Simulation summary

With PBE0@PBE, we obtain for ordered Mg<sub>0.25</sub>Cd<sub>0.75</sub>Se (P3m1) a calculated minimum direct energy gap of 2.369 eV.